Y2PtZn in P21/m, interstitial H by r2SCAN -> binding energy of a single interstitial H atom 0.45 eV, relaxation volume of one H interstitial -0.4 Å³, net spin moment change of the simulation cell after inserting one hydrogen atom 0.00 Bohr magnetons
Zr4AlN2 in Cmcm, interstitial H by r2SCAN -> binding energy of a single interstitial H atom 0.66 eV, relaxation volume of one H interstitial 1.5 Å³, net spin moment change of the simulation cell after inserting one hydrogen atom 0.00 Bohr magnetons
La2Sb in I4/mmm, interstitial H by r2SCAN+rVV10 -> binding energy of a single interstitial H atom 1.04 eV, relaxation volume of one H interstitial 2.1 Å³, net spin moment change of the simulation cell after inserting one hydrogen atom 2.08 Bohr magnetons
weberite-type La3TaO7 in Cmcm, interstitial H by r2SCAN -> binding energy of a single interstitial H atom -1.82 eV, relaxation volume of one H interstitial 4.0 Å³, net spin moment change of the simulation cell after inserting one hydrogen atom 1 Bohr magnetons
Sr2Pt7Ga12 in P-6, interstitial H by BEEF-vdW -> binding energy of a single interstitial H atom -0.44 eV, relaxation volume of one H interstitial 4.2 Å³, net spin moment change of the simulation cell after inserting one hydrogen atom 0.00 Bohr magnetons
Gd2W4O15 in P21/c, interstitial H by r2SCAN -> binding energy of a single interstitial H atom -0.88 eV, relaxation volume of one H interstitial 3.8 Å³, net spin moment change of the simulation cell after inserting one hydrogen atom 1 Bohr magnetons
AgSn2Sb3 in Cc, #9, hydrogen interstitial (H_{i}) by r2SCAN+rVV10 -> binding energy of a single interstitial H atom -0.86 eV, relaxation volume of one H interstitial 15.9 Å³, net spin moment change of the simulation cell after inserting one hydrogen atom 0.00 Bohr magnetons
Ti2In2N in R-3m, #166, hydrogen interstitial (H_{i}) by r2SCAN -> binding energy of a single interstitial H atom -0.11 eV, relaxation volume of one H interstitial 0.9 Å³, net spin moment change of the simulation cell after inserting one hydrogen atom 0.00 Bohr magnetons
CaCu2Zn3 in P6/mmm, #191, hydrogen interstitial (H_{i}) by r2SCAN -> binding energy of a single interstitial H atom -0.05 eV, relaxation volume of one H interstitial 1.7 Å³, net spin moment change of the simulation cell after inserting one hydrogen atom 0.00 Bohr magnetons
NiCu15 in P-6m2, #187, hydrogen interstitial (H_{i}) by r2SCAN -> binding energy of a single interstitial H atom -0.13 eV, relaxation volume of one H interstitial 2.8 Å³, net spin moment change of the simulation cell after inserting one hydrogen atom 0.00 Bohr magnetons
Sc2GeN in P63/mmc, #194, hydrogen interstitial (H_{i}) by r2SCAN (remark: in a cell of 24 atoms) -> binding energy of a single interstitial H atom -0.19 eV, relaxation volume of one H interstitial 2.3 Å³
Sc4SiS3 in I4/mmm, #139, hydrogen interstitial (H_{i}) by r2SCAN -> binding energy of a single interstitial H atom -0.64 eV, relaxation volume of one H interstitial 2.7 Å³, net spin moment change of the simulation cell after inserting one hydrogen atom 0.00 Bohr magnetons